Q: What does r2SCAN+rVV10 give for the reaction F* + H* → HF (ligand's removal by adsorbed hydrogen; following HF → F* + H*) on bare Ru(0001) (1.01 nm² cell)?
A: The d(H–F) at the TS (bond formed) is 1.28 Å, the length of the shortest of 3 scissile H–Ru bonds in the TS geometry is 2.03 Å, the TS bond length r(H–Ru), longest of 3 bonds broken in the reaction is 3.33 Å, the length of the shortest of 3 scissile F–Ru bonds in the TS geometry is 2.14 Å, the TS bond length r(F–Ru), longest of 3 bonds broken in the reaction is 3.83 Å and the lower bound on the TS imaginary frequency is 1147 cm-1.

Task: estimate the r2SCAN result for C trapped at a vacancy of N in ZrN in Fm-3m (C next to 6 Zr, including the vacancy's formation, C taken from CH4 with release of H2, removed N referred to the pure element) (remark: not checked against measurements).
Answer: solution energy E_sol excluding zero-point energy 2.74 eV and E_sol (with ZPE) 2.18 eV

Task: estimate the r2SCAN+rVV10 result for ZrCl4 on bare hex-La2O3(0001) (undissociated, 0.83 molecules/nm²) (remark: not checked against measurements).
Answer: energy of adsorption, negative when adsorption is favorable -2.88 eV

Task: estimate the RPBE//rev-vdW-DF2 result for the reaction MoCp(CO)* → Mo(CO)* + (Cp)* on Mo(111).
Answer: reaction barrier measured from the adsorbed reactant 0.85 eV

Q: What does r2SCAN give for a Hg(Si) center in β-Si3N4 (charge -2, atom: N with 2 Si at 1.63 to 1.64 Å and 1 Hg at 2.09 Å, 2.1 Å from the defect)?
A: The ground-state q_Bader(N) is -2.08 e and the Bader charge difference Δq of N (defective minus pristine crystal) is 0.23 e.

Q: What does PBEsol give for the Al vacancy on Al-terminated L10 TiAl(100) (ideal cut, lowest-energy termination) (remark: the same calculation in r2SCAN missed its lab check on pure metals' adatoms)?
A: The energy barrier to migration parallel to [010] is 0.87 eV, the diffusion activation energy Q = E_f + E_m along [010], stoichiometric crystal at 300 °C is 1.86 eV, the migration energy E_m for motion across [010] is 1.84 eV and the diffusion activation energy Q = E_f + E_m across [010], stoichiometric crystal at 300 °C is 2.83 eV.

Task: estimate the ωB97M-V//PBE0-D3(BJ) result for gaseous LaBr (remark: spin-contaminated; a ground state's spin is unsure).
Answer: E(triplet) − E(singlet) 12.4 kJ mol⁻¹

Q: What does ωB97M-V//ωB97X-D3(BJ) give for gaseous AlMe(OiPr) (name: isopropoxo(methyl)aluminium)?
A: The Al 3s character of the added electron's orbital in the geometry-optimised anion is 38 %, the Al 3p character of the added electron's orbital in the geometry-optimised anion is 31 %, the C 2p character of the added electron's orbital in the geometry-optimised anion is 11 %, the O 2p character of the added electron's orbital in the geometry-optimised anion is 4 %, the fraction of the relaxed anion's excess-electron orbital outside the occupied free-atom shells is 9 % and the root-mean-square orbital radius r_rms of the excess electron (relaxed anion) is 2.2 Å.

Task: estimate the r2SCAN result for a single Si vacancy at the Si-terminated Ta2Si(211) surface (CuAl2 type) (bulk-terminated surface) (remark: not checked against measurements; its lowest form is Ta vacancy plus Ta on Si's site; may include the magnetism of the slab's underside; another, rearranged cut of this plane is lower; this ideal face wouldn't be stable in equilibrium).
Answer: effective formation energy for the stoichiometric composition of the bulk at 300 °C, relative to that bulk 1.22 eV

Task: estimate the r2SCAN+rVV10 result for the reaction N2H4 → NH2* + NH2* (dissociative adsorption) on clean Ir(111) (cell cross-section 1.02 nm² parallel to the surface).
Answer: zero-point energy correction to the activation energy from the adsorbed state -0.11 eV, zero-point correction to E_TS, with the separated reactants as the zero of energy -0.01 eV, zero-point energy correction to the adsorption energy before reaction 0.10 eV and zero-point correction to ΔE_rxn, from the separated reactants to the product -0.08 eV

Q: What does HSE06 give for the H(i)–O(i) complex in bixbyite In2O3 (charge 0, spin 1/2, about C1 symmetry, nucleus: O with 2 In at 2.13 to 2.18 Å and 1 O at 2.42 Å, part of the defect and with the most spin) (remark: this charge is never the stable one)?
A: The isotropic ¹⁷O hyperfine constant A_iso is -39.0 MHz, the anisotropic ¹⁷O hyperfine coupling constant b (A∥ = a + 2b) is -119 MHz, the nuclear quadrupole coupling constant of ¹⁷O is -13.9 MHz, the asymmetry parameter of the electric-field-gradient (EFG) tensor is 0.24, the Voronoi spin population of the atom is 0.787 electrons and the integrated s spin density inside the atomic PAW sphere is 0.011 electrons.

Task: estimate the harmonic transition-state theory on r2SCAN+rVV10//rev-vdW-DF2 result for the reaction COOH* → CO* + OH* on Mo/Si-terminated tetragonal MoSi2(110) (remark: the same calculation in rev-vdW-DF2 missed its lab check on barriers).
Answer: decadic logarithm of the forward rate coefficient in s⁻¹ at 200 °C 7.0, decadic logarithm of the forward rate coefficient in s⁻¹ at 300 °C 8.2, decadic logarithm of the forward rate coefficient in s⁻¹ at 400 °C 9.1 and log10(k_rev/s⁻¹) at 300 °C, per site at unit coverages -4.8

Q: What does transition-state theory on HSE06-D3(BJ)//r2SCAN+rVV10 give for the reaction O-ZnEt* + H2O → O-Zn(OH)* + C2H6 (co-reactant's ligand exchange; following O-H* + ZnEt2 → O-ZnEt* + C2H6; the grafted Zn is bonded to one O and one OH of the surface) on hydroxylated wurtzite ZnO(0001) (5.6 bridging OH nm⁻²) (cell cross-section 1.08 nm² parallel to the surface) (remark: r2SCAN+rVV10 missed its lab check on barriers; the barrier may be largely the molecule's release from another site; the polar slab has an unscreened field)?
A: The decadic logarithm of the rate per available site in 1/s, from the gas phase over the barrier, at 1 Torr and 200 °C is 1.4, the decadic logarithm of the rate per available site in 1/s, from the gas phase over the barrier, at 1 Torr and 300 °C is 1.2, the decadic logarithm of the rate per available site in 1/s, from the gas phase over the barrier, at 1 Torr and 400 °C is 1.1, the lg(k/s⁻¹), adsorbed state → TS, at 100 °C is -1.2, the lg(k/s⁻¹), adsorbed state → TS, at 200 °C is 1.6 and the lg(k/s⁻¹), adsorbed state → TS, at 300 °C is 3.5.

Task: estimate the TASK on r2SCAN geometries result for P6_3mc GaN with a substitutional Mg_Ga concentration of 9.2×10²⁰ cm⁻³ (2.08% of Ga sites) (neutral dopants in a periodic supercell, undoped r2SCAN lattice parameters, without SOC) (remark: not checked against measurements).
Answer: zone-folding-corrected Fermi velocity ratio v_F(doped)/v_F(undoped band) 0.93, spectral weight of the band crossing E_F after unfolding 91 %, Mg contribution to the band at the Fermi level 0.4 % and replaced-atom character of the undoped band at the Fermi surface 0.5 %

Q: What does RPBE//rev-vdW-DF2 give for adsorbed AlH2(Me-amd) on the mixed Al/Sc-terminated Al3Sc(111) surface (Me-amd: N,N'-dimethylacetamidinate) (remark: the same calculation in rev-vdW-DF2 missed its lab check; some starts fell apart, so it may be short-lived)?
A: The E_ad (negative = bound) is 0.35 eV and the formation energy referenced to solid Al and gas-phase CH4, NH3 and H2 is 5.33 eV.

Q: What does rev-vdW-DF2 give for the elementary step Al(C2H5)3Cl* → Al(C2H5)2Cl* + C2H5* on NiAl(110) with mixed Al/Ni termination (remark: this method puts whole depositions too far uphill)?
A: The ΔE_rxn (species adsorbed separately) is -0.44 eV.

Q: What does optB88-vdW//rev-vdW-DF2 give for the reaction Mo(N(CH3)2)2(NH)* → Mo(N(CH3)2)(NH)* + N(CH3)2* on Mo/N-terminated β-Mo2N(001) (remark: this method puts whole depositions too far uphill)?
A: The ΔE_rxn (species adsorbed separately) is 0.04 eV.

Task: estimate the r2SCAN+rVV10 result for the reaction Si-N + H2O → Si-OH + H-N of one molecule with one Si-N bond in SiOCN (amorphous, 11 at% H, model formula Si40O40N18C10H14) (at a representative 1.73 Å Si–N bond, attacked Si coordinated by 2 O, 1 N and 1 C, leaving N by 3 Si at 116° and 118° to the bond) (remark: the glass is a bond-switching model; the attacked bond doesn't fully break; a higher saddle may lie on the way).
Answer: zero-point energy correction to the transition-state energy relative to the free gas and the empty glass 0.01 eV

Task: estimate the scalar-relativistic PBE0 result for an isolated pair of neutral Xe and Tl atoms (lowest electronic state found, relative to the separate atoms) (remark: not checked against measurements; lacks spin-orbit coupling, which matters here).
Answer: pair potential V(r) at r = 3.25 Å 0.073 eV and pair potential V(r) at r = 3.5 Å -0.002 eV

Task: estimate the LAK on r2SCAN geometries result for an O atom (bonded to 3 In and 1 Zn at 2.11 to 2.22 Å) in amorphous oxide with a metal composition of In:Ga:Zn = 2:1:2 (no defects, quench #3) (remark: such values missed their lab check; a learned potential made the glass).
Answer: C_Q(¹⁷O) 3.10 MHz

Task: estimate the r2SCAN+rVV10 with PBEsol's Born charges and ε∞ result for (Y, F) co-doped rutile TiO2 with 1 Y replacing Ti and 1 F replacing O in 16 formula units (single-domain Cm phase, lowest-energy configuration sampled, clamped at its stress-free lattice, 0 K, parent rutile axes ordered a ≤ b) (remark: this method missed its lab check; the rutile cell can't hold a distortion that may lower it; a very soft mode makes the permittivity uncertain along one axis; functionals disagree on how polar it is; the cell is polar, so this may be a frozen ferroelectric's response; undoped rutile TiO2 comes out much too soft).
Answer: smallest principal static dielectric constant ε_s,min 165, median eigenvalue of the static permittivity tensor ε_s 510 and largest principal zero-frequency dielectric constant 1010

Task: estimate the HSE06-D3(BJ) on r2SCAN+rVV10 geometries result for one Br atom on suspended graphene with a hexagonal hexavacancy whose 6 edge carbons are substituted with O (remark: barely checked against measurements).
Answer: BE at the most stable site (vs. gas-phase atom, positive if bound) 0.75 eV and energy relative to ½ Br2 (at its deepest site) 0.40 eV

Q: What does PBEsol (partly with r2SCAN force constants) + T-matrix and Boltzmann transport give for a Hf(Ga) center in alpha-Ga2O3 in No. 167 (charge state +1, free-carrier scattering neglected, directionally averaged) (remark: the same calculation in r2SCAN missed its lab check on dopants that give free carriers; the defect's scattering is probably a little low)?
A: The defect density threshold for 10% suppression of κ_ph at T = 300 K is 5.3e+19 cm⁻³.

Task: estimate the transition-state theory on r2SCAN+rVV10 result for one adsorbed Cu atom on an Ta(110) substrate (remark: this method missed its lab check on barriers).
Answer: rate constant k_hop(25 °C) per path, easiest direction 5.2e+06 s⁻¹, rate constant k_hop(100 °C) per path, easiest direction 6.2e+07 s⁻¹, rate constant k_hop(250 °C) per path, easiest direction 1e+09 s⁻¹ and rate constant k_hop(400 °C) per path, easiest direction 5e+09 s⁻¹